First-principles data

RPBE//rev-vdW-DF2 gives H$_2$* → 2 H* on Si-terminated tetragonal WSi$_2$(112) with 8.0 Cl atoms per nm² preadsorbed (surface cell area 1.24 nm²) (remark: not checked against measurements; the surface itself rearranges; the layer rearranges into a lower form than its reference; the layer has a lower arrangement that the search missed; may include a further rebuilding of the surface; the products may have a lower form, or attract) a ΔE$_r$ (each adsorbed species calculated separately) of 0.44 eV.
HSE06-D3(BJ)//r2SCAN+rVV10 predicts that the etch step *Ga + *AsH2 + HBr(g) → *Ga-Br + AsH3(g) (HBr turning AsH2 into AsH3, with its Br going to Ga; once the site has reacted with 2 HBr) on clean (110) facet of In$_{0.5}$Ga$_{0.5}$As (1.46 nm² surface cell) (remark: not checked against measurements; the alloy is an ordered stand-in) has an energy of the separated products relative to the separated reactants of 0.19 eV and a reaction energy before product desorption (relative to isolated reactants) of -0.04 eV.
HSE06-D3(BJ)//r2SCAN+rVV10 with a ωB97M-V cluster correction predicts that the etch step (*Ge)(*GeH)2Ge• + BCl3(g) → (*Ge)(*GeH)2GeCl + BCl2(g) (the dangling bond taking Cl from BCl3) on (110)-oriented germanium in which every top surface atom carries one H atom (1.36 nm² surface cell) (remark: not checked against measurements; the product is barely a minimum) has a reaction energy before product desorption (relative to isolated reactants) of 1.09 eV and a desorption energy E$_{des}$ of the volatile product of 0.29 eV.
RPBE//rev-vdW-DF2 predicts that the reaction CH3CCHC* → CH2CCHC* + H* on Rh(100) (remark: not checked against measurements) has a ΔE$_r$ (each adsorbed species calculated separately) of 0.06 eV.
r2SCAN+rVV10//rev-vdW-DF2 predicts that the elementary step CH$_2$CCHCO* → CHCCHCO* + H* at the Al/Ru-terminated (110) surface of RuAl (remark: not checked against measurements; the slab's lower magnetic state isn't used) has a ΔE$_r$ (each adsorbed species calculated separately) of -0.71 eV.
rev-vdW-DF2 predicts that C$_2$H$_5$* → CH$_3$CH* + H* on the Si/Ti-terminated C54-TiSi$_2$(131) surface (lattice parameters a < b < c) (remark: not checked against measurements) has a ΔE$_r$ (each adsorbed species calculated separately) of -0.10 eV.
r2SCAN+rVV10//rev-vdW-DF2 predicts that MeCp(ads) + O(ads) → cyclo[C(CH$_2$)CHCHCHCH](ads) + OH(ads) on Ir(100) (remark: not checked against measurements) has a ΔE$_r$ (each adsorbed species calculated separately) of -0.59 eV.
RPBE//rev-vdW-DF2 gives the elementary step CHCNH* → CHCN* + H* at the Co/Si-terminated (110) surface of CoSi$_2$ (remark: not checked against measurements) a ΔE$_r$ (each adsorbed species calculated separately) of 0.16 eV.
RPBE//r2SCAN+rVV10 predicts that the etch step (*Si)2(*SiCl)SiCl + Cl(g) → (*Si)(*SiCl)SiCl2 + *Si• (Cl• breaking the Si-Si back bond; biaxially strained by -2%) on Si(100)-(2×1) surface with every surface dimer terminated by one Cl per atom (1.14 nm² surface cell) (remark: not checked against measurements; its electronic state is in doubt; without the halogen atom's spin-orbit coupling) has a reaction energy ΔE$_r$ from the isolated reactants to the product of -0.61 eV.
rev-vdW-DF2 predicts that the reaction ZrCp2Cl2* + AlH2* → ZrCp2Cl* + AlH2Cl* on Al-terminated D023-ZrAl3(110) (remark: this method puts whole depositions too far uphill) has a ΔE$_r$ (each adsorbed species calculated separately) of -0.68 eV.
rev-vdW-DF2 predicts that the elementary step SiF$_3$CH$_3$* → SiF$_2$CH$_3$* + F* at the Si/Ti-terminated (0001) surface of Ti$_5$Si$_3$ (remark: not checked against measurements; the program warned about an electronic state) has a ΔE$_r$ (each adsorbed species calculated separately) of -1.51 eV.
rev-vdW-DF2 gives the reaction Al(C2H5)I2* → AlI2* + C2H5* on Al/Cu-terminated θ-CuAl2(101) (remark: this method puts whole depositions too far uphill) a ΔE$_r$ (each adsorbed species calculated separately) of 0.31 eV.
r2SCAN+rVV10 predicts that the reaction N-H* + N-Al(NH2)2* → (N)2Al(NH2)* + NH3 (condensation; following N-H* + AlMe3 → N-AlMe2* + CH4 and then N-AlMe2* + NH3 → N-AlMe(NH2)* + CH4 and then N-AlMe(NH2)* + NH3 → N-Al(NH2)2* + CH4; the grafted Al is bonded to one N and one NH2 of the surface) on AlN (10$\bar{1}$0) facet with one Al–NH$_2$ bond per top Al and one N–H bond per top N (0.93 nm² supercell) (remark: not checked against measurements; may be largely strain) has an E(separated products) − E(initial state) of 2.69 eV, an energy change to the adsorbed products, before desorption of 0.32 eV and a desorption energy of the gaseous byproduct of 2.37 eV.
RPBE//rev-vdW-DF2 gives the elementary step Al(CH$_3$)$_3$* → Al(CH$_3$)$_2$* + CH$_3$* over the Al termination of Al$_3$Ta(110) in the presence of preadsorbed iodine (5.7 atoms/nm²) (surface cell area 1.4 nm²) (remark: this method puts whole depositions too far uphill; the layer rearranges into a higher form than its reference, and a lower one may exist; it may split as it lands; an adsorbed state may be short-lived) a ΔE$_r$ (each adsorbed species calculated separately) of -0.38 eV.
r2SCAN+rVV10//rev-vdW-DF2 predicts that CH$_3$OH* → CH$_3$O* + H* on Ru(0001) at a p-cymene precoverage of 0.6 nm⁻² (1.59 nm² cell, cymene: p-cymene) (remark: not checked against measurements) has a ΔE$_r$ (each adsorbed species calculated separately) of -0.70 eV.
HSE06-D3(BJ)//r2SCAN+rVV10 gives the reaction O-H* + O-Ta(NtBu)(NEt2)2* → (O)2Ta(NtBu)(NEt2)* + HNEt2 (later ligand exchange; following O-H* + Ta(NtBu)(NEt2)3 → O-Ta(NtBu)(NEt2)2* + HNEt2; the grafted Ta is bonded to one O of the surface) on amorphous Ta$_2$O$_5$ with 4.7×10¹⁴ OH/cm² (1.27 nm² surface cell) (remark: not checked against measurements; may be largely strain; one patch of a glass that a learned potential made; other bonds change too; the starting surface has a lower form) a ΔE to the non-interacting products (reaction energy) of 0.35 eV, a ΔE$_r$ to the adsorbed product state, prior to desorption of -0.21 eV and a desorption energy E$_{des}$ (gaseous product) of 0.56 eV.
HSE06-D3(BJ)//r2SCAN+rVV10 gives the etch step (*Br)(*O)(*OH)2AlBr2 → the surface without it + AlBr3(g) (AlBr3 leaving; once the site has reacted with 3 HBr) on pristine amorphous Al$_2$O$_3$ (at the Al that starts bonded to O at 1.86, O at 1.92, O at 1.96, Br at 2.42, Br at 2.60 and Br at 2.65 Å, whose 1.92 Å bond breaks, whose 1.86 Å bond breaks, whose 1.96 Å bond breaks, 1.11 nm² cell) (remark: not checked against measurements; one patch of a glass that a learned potential made) a net energy change of the reaction ending in isolated products of 2.94 eV.
HSE06-D3(BJ)//r2SCAN+rVV10 predicts that the reaction O-H* + O-Ti(C5H5)(NMe2)2* → (O)2Ti(C5H5)(NMe2)* + HNMe2 (later ligand exchange; following O-H* + TiCp(NMe2)3 → O-Ti(C5H5)(NMe2)2* + HNMe2; the grafted Ti is bonded to one O of the surface) on anatase TiO$_2$(001) surface hydroxylated with 4.7 singly coordinated (terminal) OH per nm² (1.28 nm² surface cell) (remark: not checked against measurements) has a ΔE to the non-interacting products (reaction energy) of 0.08 eV, a reaction energy to infinitely separated products (best site among those sampled) of -0.05 eV, a ΔE$_r$ to the adsorbed product state, prior to desorption of 0.21 eV and a desorption energy E$_{des}$ (gaseous product) of -0.13 eV.
HSE06-D3(BJ)//r2SCAN+rVV10 with a CCSD(T) cluster correction gives the etch step (*C)3Si• + ClF3(g) → (*C)3SiF + ClF2(g) (the dangling bond taking F from ClF3) on H-covered 4H-SiC(0001) with one adatom bound to each topmost Si (0.98 nm² surface cell) (remark: not checked against measurements; a state is metallic, and so sensitive to the k-mesh; its electronic state is in doubt; on the hexagonally stacked one of this polytype's two terraces) a reaction energy before product desorption (relative to isolated reactants) of -4.83 eV.
RPBE//rev-vdW-DF2 gives loss of one I atom from adsorbed SiI$_3$N(CH$_3$)$_2$ to the surface, forming SiI$_2$N(CH$_3$)$_2$* and I*, on Si-terminated Mo$_5$Si$_3$(110) (remark: not checked against measurements) a ΔE$_r$ (each adsorbed species calculated separately) of -1.20 eV.
r2SCAN on r2SCAN+rVV10 geometries gives the reaction Si-N + H2S → Si-SH + H-N of one molecule with one Si-N bond in Si$_{40}$O$_{40}$N$_{18}$C$_{10}$H$_{14}$ model of amorphous SiOCN with 11 at.% hydrogen (one representative 1.81 Å bond, attacked Si coordinated by 2 O and 2 N, leaving N by 3 Si at 106° and 127° to that bond) (remark: the same calculation in r2SCAN+rVV10 missed its lab check on reaction energies; the glass is a bond-switching model) a reaction energy ΔE referenced to the isolated molecule and the bare glass, negative if favorable of 1.63 eV.
r2SCAN+rVV10//rev-vdW-DF2 gives surface decomposition of AlCl₂I* to AlCl₂* + I* on the Al termination of Ni₂Al₃(101̄1) (remark: this method puts whole depositions too far uphill) a ΔE$_r$ (each adsorbed species calculated separately) of 0.06 eV.
r2SCAN+rVV10//rev-vdW-DF2 predicts that the dissociation of adsorbed CH$_3$CHO into adsorbed CH$_3$CO and H on Pt(111) (remark: not checked against measurements) has a ΔE$_r$ (each adsorbed species calculated separately) of -0.94 eV.
RPBE//r2SCAN+rVV10 gives the ligand transfer Cl* + Si(CH3)3(NMe2) → NMe2* + SiCl(CH3)3, which hands NMe2 to a top Hf atom (originally bonded to 4 O and 3 Cl) on chlorinated ($\bar{1}$11) facet of m-HfO$_2$ carrying 9.2 Cl per square nanometre (1.31 nm² surface cell) (remark: not checked against measurements; a far lower form of the product probably exists; includes the strain of a crowded layer; the product has a lower form) a net reaction energy including product desorption, relative to the separated reactants of 0.73 eV and a desorption energy of the product molecule of -0.83 eV.